With r2SCAN+rVV10, we obtain for RbNaTiSe3 (C2/c, No. 15) a D_calc of 3.86 g/cm^3, a decomposition energy ΔE_d (compound minus competing phases) of 8 meV per atom and an atomization energy per atom of 3.90 eV atom⁻¹.
With r2SCAN+rVV10, we obtain for NiP8 (C2/m, No. 12) a D_calc of 3.20 g/cm^3 and an atomization energy per atom of 3.81 eV atom⁻¹.
With r2SCAN+rVV10, we obtain for CsTlTe3 (Pmmn, No. 59) a D_calc of 6.27 g/cm^3 and an atomization energy per atom of 2.69 eV atom⁻¹.
Calculations on AgAlTe2 (I-42d) with r2SCAN yield a D_calc of 5.27 g/cm^3, a decomposition energy ΔE_d (compound minus competing phases) of -46 meV per atom and an atomization energy per atom of 3.19 eV atom⁻¹.
Calculations on LiSb2 (Fm-3m) with r2SCAN yield a D_calc of 5.72 g/cm^3, a decomposition energy ΔE_d (compound minus competing phases) of 146 meV per atom, an atomization energy per atom of 2.41 eV atom⁻¹ and a DOS(E_F) of 0.37 per eV per atom.
With r2SCAN+rVV10, we obtain for K3AuSO4 (P-43m, No. 215) a D_calc of 3.46 g/cm^3, a decomposition energy ΔE_d (compound minus competing phases) of 246 meV per atom and an atomization energy per atom of 3.80 eV atom⁻¹.
Calculations on LiAlGe2As4 (I-4) with r2SCAN+rVV10 yield a D_calc of 4.43 g/cm^3, a decomposition energy ΔE_d (compound minus competing phases) of 29 meV per atom and an atomization energy per atom of 3.51 eV atom⁻¹.
Experiment gives Li3BP2O8 (P-1) a density of 2.637 g/cm³ (triclinic, X-ray density). With r2SCAN, we obtain for Li3BP2O8 (P-1, No. 2) a D_calc of 2.64 g/cm^3, a decomposition energy ΔE_d (compound minus competing phases) of 12 meV per atom and an atomization energy per atom of 5.42 eV atom⁻¹.
With r2SCAN, we obtain for Na2MgTiS4 (I-4, No. 82) a D_calc of 2.04 g/cm^3, a decomposition energy ΔE_d (compound minus competing phases) of 63 meV per atom and an atomization energy per atom of 4.03 eV atom⁻¹.
With r2SCAN+rVV10, we obtain for NaBeP (P6_3/mmc, No. 194) a D_calc of 2.07 g/cm^3, a decomposition energy ΔE_d (compound minus competing phases) of -114 meV per atom and an atomization energy per atom of 3.45 eV atom⁻¹.
Calculations on Ba3Sc2H2O5 (I4/mmm, No. 139) with r2SCAN+rVV10 yield a D_calc of 4.90 g/cm^3 and an atomization energy per atom of 5.58 eV atom⁻¹.
Calculations on In2TeSe2 (I4_1md, No. 109) with r2SCAN+rVV10 yield a D_calc of 5.05 g/cm^3, a decomposition energy ΔE_d (compound minus competing phases) of 7 meV per atom and an atomization energy per atom of 3.22 eV atom⁻¹.